First-principles data

We ran Boltzmann transport at a constant relaxation time (r2SCAN's bands fitted to HSE06's, with spin-orbit coupling) on kesterite-type Ag₂ZnGeS₄ (temperature: 600, bands: hse06, doping: 19) and found that its n-type Seebeck coefficient S (10¹⁹ cm⁻³, 600 K, CRTA) is -193 uV/K, its m*_cond (10¹⁹ electrons/cm³, 600 K) is 0.23 mₑ, its N_v*K* (n-type, 10¹⁹ cm⁻³, 600 K) is 0.8, its peak thermoelectric power factor (PF) for electrons at 600 K with a constant relaxation time of 10 fs is 4.9 μW/(cm K²), its n-type PF_max (best axis, 600 K, τ = 10 fs) is 4.9 μW/(cm K²) and its best-to-worst-axis S²σ ratio at 600 K, at the electron concentration that maximises the best-axis S²σ is 1.0. When the (120) surface of Nb2Pd3Se8 (Pbam) is calculated with DFT (r2SCAN), the surface formation energy is 0.22 J m⁻².